Calculated properties

[r²SCAN molecular dynamics] Si(111):Cl (1 Cl on each outermost Si), recoil ejection of Cl from the surface, kick along the outward normal to the Cl atom, which has 1 Cl-Si bond to the surface and is outermost, 1.15 nm² cell at 0 K, one trajectory after a recoil of 4.977 eV: magnetic moment within the Cl's atomic spheres (at 10.26 fs) = 0.00 μB, magnetic moment within the Cl's atomic spheres (at 23.04 fs) = 0.00 μB, magnetic moment within the Cl's atomic spheres (at 39.39 fs) = 0.00 μB, magnetic moment within the Cl's atomic spheres (at 57.44 fs) = 0.40 μB, magnetic moment within the Cl's atomic spheres (at 85.27 fs) = 0.46 μB
[r²SCAN molecular dynamics] β-Si3N4(0001) with 6.0 NH2 and 6.0 NH per nm², then modified (NH2 replaced by Cl: 0.7 per nm²), recoil ejection of Cl from the surface, kick along the outward normal to the Cl atom, which has 1 Cl-Si bond to the surface and lies 0.48 Å below the highest atom, 1.50 nm² cell at 0 K, one trajectory after a recoil of 6.45 eV (remark: the fragment may still share charge with the slab where its flight was stopped): magnetic moment within the Cl's atomic spheres (at 8.8 fs) = 0.00 μB, magnetic moment within the Cl's atomic spheres (at 19.3 fs) = 0.00 μB, magnetic moment within the Cl's atomic spheres (at 29.8 fs) = 0.00 μB, magnetic moment within the Cl's atomic spheres (at 40.3 fs) = 0.00 μB, magnetic moment within the Cl's atomic spheres (at 52.3 fs) = 0.00 μB